DFT results

r²SCAN gives a Si dangling bond (three Si back-bonds) near the interface of SiO2 on Si0.75Ge0.25(001) coherently strained to Si (0.8 Å into the Si0.75Ge0.25 from interface 2, total charge +1, reaction: Si-H → bare Si + H on a nearby anion) (remark: one path at one site in one model; the same calculation in HSE06 missed its lab check) an energy of the transition state relative to the neutral passivated site alone and a hole at the valence edge of Si0.75Ge0.25 of 2.42 eV and an energy of the final state relative to the neutral passivated site alone and a hole at the valence edge of Si0.75Ge0.25 of 2.42 eV.